Calculated properties

compound, space group, case, theory, remark, result
the transition state of the gas-phase abstraction Si(CH3)4 + OH → Si(CH2)(CH3)3 + H2O, -, doublet path, ωB97X-D3(BJ), -, magnitude of ν_imag 524 cm⁻¹; Hirshfeld partial charge summed over the first reactant's atoms 0.08 e; net unpaired spin population on the atoms from the first reactant 0.34
thermal atomic layer deposition of rhodium on Rh(111) from alternating pulses of Rh(hfac)(CO)₂ and O₂, -, "doses: 10 Pa for 2 s then 100 Pa for 10 s, with 5 s purges, hfac: hexafluoroacetylacetonate", a mean-field microkinetic model on optB88-vdW//rev-vdW-DF2 (worse than guessing on published processes), "this model missed its lab check; the model has no sink for the precursor's carbon, so any that stays limits growth; no growth of Rh, with solid RhO2 favoured; that may be false, as this functional puts deposition too far uphill", net Rh gain per ALD cycle at a substrate temperature of 200 °C 0.00 atoms/nm²; net Rh gain per ALD cycle at a substrate temperature of 300 °C 0.00 atoms/nm²
reaction Ti(CH3CH(CH3)O)* + H* → Ti* + CH3CH(CH3)OH* on Si-terminated C54-TiSi2(111), -, -, rev-vdW-DF2, "the saddle is only one stage's, and another may be higher; DFT didn't follow the whole path", "transition-state Ti–O bond length for the bond being broken 3.35 Å; O-H separation at the saddle point for the nascent bond 0.98 Å; imaginary frequency of the transition state (magnitude, rigid slab) 18 cm⁻¹; net adsorbate charge at the transition state from Bader analysis 0.95 e; zero-point energy correction to the forward activation energy 0.10 eV"
formation of Si(OH)₂(CH₃)₂ and SiH₃(OH) from Si(OH)(CH₃)₂(OSiH₃) and H₂O in aqueous solution, -, "1 M in pure H2O, no dissociation, no explicit solvent waters", DLPNO-CCSD(T)/CBS//B3LYP-D4 plus ωB97M-V/SMD solvation, checked against only a few measurements, reaction free energy at 25 °C 8.8 kJ/mol
Ni adatom on suspended single-layer 1H-MoS₂ with a single Re_Mo substitution, -, -, HSE06+rVV10 on r²SCAN+rVV10 geometries, not checked against measurements, out-of-plane migration barrier through the layer from the landing site 2.80 eV
"bare silicon (001) wafer surface, 2×1 reconstructed", -, "reaction PH3(g) → PH2* + H* (dissociative adsorption) at neighbouring atoms of two dimers in one row (bare Ge and bare Ge), slab model with a 2.36 nm² lateral cell", r²SCAN+rVV10, the path was followed in a higher electronic state, ZPE(product) − ZPE(separated reactants) 0.05 eV
nitrogen diffusion along the (112̄1)[11̄00] symmetric tilt grain boundary in hexagonal close-packed ruthenium, -, -, RPBE, the same calculation in r2SCAN missed its lab check, energy of N in the substitutional position above its ground-state configuration there 0.82 eV; energy penalty for interstitial occupancy by N relative to its most stable state there 0.00 eV
CH₃C(CH₂)CH₃* on Al-terminated θ-CuAl₂(001), -, -, optB88-vdW//rev-vdW-DF2, the same calculation in rev-vdW-DF2 missed its lab check, adsorption energy (negative values indicate binding) -1.04 eV; formation energy relative to CH₄(g) and H₂(g) 2.23 eV
aqueous cleavage of the Hf-O bond of Hf(OH)3-OAl(OH)2(H2O) (a cluster model of doped or mixed HfO2) by HF2⁻, -, "with 3 extra explicit water molecules and 1 M etchant, route where the new group first attaches to the metal", r²SCAN-D4/SMD//B3LYP-D4, "this method missed its lab check; the change with temperature is unreliable; the metal has fewer neighbors than in many solids, so may react far more easily than its film; the metal may hold too few waters; ωB97M-V's barriers on metals are below measured ones; forms with a further bridge, which can be much lower, were left out", log10(k_Eyring/s⁻¹) per bond at 80 °C with 1 mol/L etchant 4.8
polar orthorhombic (Pca21) Hf₀.₅Zr₀.₅O₂ with La on 6.25% of the cation sites and compensating vacancies on 1.56% of the O sites, -, "(111)-oriented film at 0% epitaxial strain, biaxial, one Hf₁₅Zr₁₅La₂O₆₃ special quasirandom structure, uniform switching through the Pbcm phase, oxygen ions passing through the cation planes", r²SCAN+rVV10, this method missed its lab check; real films switch at far lower fields, "intrinsic coercive field from the maximum slope of the switching path, forward 16.7 MV/cm; E_c (intrinsic, max. path slope, backward) 15.6 MV/cm"
"one Mo atom on suspended single-layer 1H-WS₂ with two adjacent S2 double vacancies, each an empty column", -, -, r²SCAN+rVV10, not checked against measurements; leaving the opening costs more, out-of-plane migration barrier through the layer from the landing site 2.12 eV; energy barrier for passing through the monolayer from its lowest-energy site 2.20 eV
amorphous In-Ga-Zn oxide (In:Ga:Zn = 1:1:2), -, "O atom (bonded to 3 In and 1 Zn; 2.95 Å from the defect) at an O vacancy holding one H (charge +1; as H on metal; the missing O was bonded to 1 Ga and 2 Zn; nearest metals Zn at 1.7 Å, Zn at 1.8 Å, Ga at 2.6 Å, Zn at 3.1 Å and Ga at 3.2 Å)", r2SCAN meta-GGA, such values missed their lab check; a learned potential made the glass, oxygen-17 quadrupolar coupling C_Q 3.43 MHz; electric-field-gradient (EFG) asymmetry η 0.63
"0°-aligned WS₂/WS₂ bilayer (bottom layer AbA, top layer BcB)", -, "at 4 GPa vertical pressure, sites listed from the bottom up, capitals for anions", r²SCAN+rVV10, not checked against measurements, "perpendicular distance between facing atomic planes of neighbouring layers 2.800 Å; potential step (top vacuum minus bottom vacuum) -104.8 mV; interlayer shear mode (SM) frequency for rigid layers 25.9 cm⁻¹; ω_LBM (rigid layers) 46.4 cm⁻¹; VB1–VB2 splitting at K 121 meV; ΔV (electrostatic potential averaged over atomic sites, top layer − bottom layer) -103.5 mV"
"substrate-free HfO₂ film 8 cation layers thick, cut parallel to the (011) plane of the antipolar Pbca crystal", -, "10.0 x 5.2 x 5.0 Å reference cell for hkl, uncovered surfaces", one-shot HSE06 on r²SCAN+rVV10 orbitals and geometries, not checked against measurements, "surface energy σ (mean of both faces) 1.77 J m⁻²; ΔE_tot w.r.t. the bulk P21/c phase 556.2 meV per cation; bulk energy difference ΔE, parent phase minus monoclinic (P21/c) phase 56.9 meV per cation"
Al vacancy on the Ca-terminated (311) surface of C15 Al₂Ca, -, "lowest-energy termination, no surface reconstruction", r2SCAN meta-GGA, this method missed its lab check on pure metals' adatoms; this ideal face wouldn't be stable in equilibrium, "migration energy E_m for motion along [01̄1] 1.10 eV; ΔE_f + ΔE_m for diffusive transport along [01̄1], stoichiometric crystal at 300 °C 1.36 eV"
L12 Al₃Sc, "Pm3̄m, #221", W on the Al site (WAl), DFT (PBEsol), not checked against measurements, "relaxation volume 2.0 Å^3; lowest (most negative or least positive) strain derivative of the formation energy among defect orientations, (001) biaxial tension -39 meV/%; biaxial strain coefficient of the defect formation energy ((001) plane, tensile positive), highest value over all orientations 23 meV/%; dE_f/dε for uniaxial stress ∥ [100] (ε > 0 in tension, min. over orientations) -42 meV/%; strain derivative of the defect formation energy for uniaxial stress along [100] (tensile strain positive), maximum over defect orientations 10 meV/%"
amorphous SiO2 with 4.1 OH per nm², -, "C atom (in a molecule with no bond to the surface; bonded to 2 H, C and Si) of intact adsorbed Si(nPr)(OMe)3, coverage 0.69 per nm²", r²SCAN on r²SCAN+rVV10 geometries, "one small patch, and a learned potential made the glass; the surface is metastable, as it has a lower form", "Q_Bader of C (ground state) -0.76 e; Bader charge on C in the core-hole state, including the charge of the hole -1.43 e; Bader electron gain ΔN of the adsorbate in response to core ionization (overestimates the transferred charge) 0.06"
hydroxylated m-ZrO₂(1̄11) surface (4.5 bridging OH/nm²), -, "reaction butanal → C4H7O* + H* (as an enolate), 1.33 nm² of surface per supercell", rev-vdW-DF2//r²SCAN+rVV10, not checked against measurements, "reaction energy with the products still adsorbed, referenced to the separated reactants -0.76 eV"
clean β-Si₃N₄(0001) slab, -, "B atom (in BCl2; bonded to 2 Cl, and to N of the surface) of reacted BCl3 (split into BCl2 (on N and Si) and Cl (on Si)), adsorbed at a surface density of 0.67 × 10¹⁴ per cm²", HSE06 ΔSCF on r²SCAN+rVV10 geometries, "not checked against measurements; the surface is metastable, as it has a lower form; other products may be lower; less sure, as electrons probably drifted into a level that the hole pulls down", B 1s binding energy shift relative to B bonded to 3 Cl in gas-phase BCl₃ -1.16 eV
"Hf₀.₅Zr₀.₅O₂ in the polar orthorhombic Pca2_1 structure with Gd replacing 6.25% and Ti replacing 3.12% of the cations, charge-balanced by vacancies on 1.56% of the O sites", -, "stress-free, single Zr₁₅Hf₁₄Gd₂TiO₆₃ special quasirandom structure, collective polarization reversal through the nonpolar tetragonal intermediate", DFT-LDA, the same calculation in r2SCAN+rVV10 missed its lab check; real films switch at far lower fields, "intrinsic coercive field from the maximum slope of the switching path, forward 7.8 MV/cm; E_c (intrinsic, max. path slope, backward) 9.3 MV/cm"
"OH/H-terminated Si(100)-(2×1) (one of each per dimer, all OH on the same side of the dimer row)", -, "N atom (bonded to 3 Si of the surface) of reacted NF3 (split into N (on Si) and 3 × F (on Si)), adsorbed at a surface density of 0.85 × 10¹⁴ per cm²", r²SCAN+rVV10, other products may be lower, smallest r(N–Si) to a substrate atom 1.72 Å; length of the longest bond from nitrogen to surface silicon 1.84 Å; perpendicular height above the outermost heavy atom of the adsorbate-free substrate -2.0 Å
a-InGaZnO₄ model prepared by cooling at 3 K/ps, -, metal with a share of the trapped electrons at an O vacancy holding one H (charge -1; with two electrons trapped on metals), HSE06 ΔSCF on r²SCAN geometries, not checked against measurements; a learned potential made the glass; most sites may ionize in a larger cell; some sites include a lasting rearrangement of the glass; most sites are probably less stable than at charge +1, 1-standard-deviation spread of the Ga 2p XPS chemical shift over the 14 sites at which that atom is gallium 0.23 eV
wurtzite AlN co-doped with Zn (8.33% of cation sites) and Si (8.33% of cation sites), -, "(0001) film, biaxial strain ε = -3%, one quasi-random cation arrangement in an Al₄₀Zn₄Si₄N₄₈ cell", DFT-LDA, the same calculation in r2SCAN+rVV10 missed its lab check, electromechanical coupling factor kt² 2.8 %
Mo(110) with a terrace Br coverage of 0.9 nm⁻², -, "etch step *MoBr + *Br → MoBr2(g) (the Mo is an adatom, and takes Br from the terrace), periodic surface cell, 1.12 nm² in area", rev-vdW-DF2//r²SCAN+rVV10, not checked against measurements; the initial surface has a lower form, reaction energy to the adsorbed product in its lowest form found 0.04 eV